Simulation summary

[r2SCAN+D3(BJ)] Ti3S4Se2 [P3m1]: crystal density = 3.839 g/cm³, nearest-neighbor distance averaged over all atoms = 2.479 Å, unit cell dimension a = 3.378 Å, lattice constant c = 18.81 Å, average Ti-site bond length (6 nearest neighbors) = 2.480 Å
[LAK] hexagonal NiPSbZr₂ [P6₃/mmc, no. 194], at the lattice parameters of Zr₂NiAsP: theoretical bandgap energy = 0.00 eV
[PBEsol] tetragonal YLuBi₂ intermetallic [P4/mmm, no. 123]: crystal density = 9.558 g/cm³, nearest-neighbor distance averaged over all atoms = 3.093 Å, unit cell dimension a = 4.376 Å, lattice constant c = 6.186 Å, average Lu-site bond length (6 nearest neighbors) = 3.094 Å
[r²SCAN] rhombohedral ordered BaS₀.₂₅Se₀.₇₅ [R3̄m, no. 166]: hole effective mass mh* harmonically averaged over directions = 0.567 m_e, GH = 23.57 GPa, Young's modulus (Voigt–Reuss–Hill average) = 59.13 GPa, elastic stiffness constant C11 = 69.72 GPa, elastic stiffness constant C12 = 22.00 GPa
[HSE06] orthorhombic Cs₂Rb₂SeTe [Imma, no. 74]: theoretical bandgap energy = 2.71 eV
[r²SCAN] monoclinic Ag₅Cu₃ intermetallic [P2/m, no. 10]: electronic DOS in a window of about ±0.2 eV centered on the Fermi energy = 0.298 states/eV per atom
[r²SCAN] monoclinic magnesium cadmium zinc telluride Mg₂CdZnTe₄ [Cm, no. 8], -0.5% [001] uniaxial strain: hole effective mass mh* harmonically averaged over directions = 0.399 m_e, E_strain = 0.130 meV atom⁻¹, uniaxial stress (tension positive) = -0.217 GPa
[SOGGA11] tetragonal MgScAl₆ intermetallic [P4/mmm, no. 123]: electronic DOS in a window of about ±0.2 eV centered on the Fermi energy = 0.438 states/eV per atom